Computed values

DFT (PBEsol) run on MoCl3 (molybdenum trichloride), two-dimensional structure, biaxially strained in plane by +2.4% finished: electron affinity = 4.86 eV
PBE0@PBE run on SrPbPCl, two-dimensional structure (remark: doubtful) finished: electron affinity = 3.90 eV